Simulation summary

Cu(P(CH3)3)(acac) adsorbed on Al-terminated θ-CuAl2(001), acac: acetylacetonate / rev-vdW-DF2 (remark: this method missed its lab check on binding energies; a bond is so stretched that an adsorbate may be little more than its pieces) / harmonic free energy of adsorption at 10 Pa (200 °C): -2.12 eV / harmonic free energy of adsorption at 10 Pa (300 °C): -1.78 eV / harmonic free energy of adsorption at 10 Pa (400 °C): -1.45 eV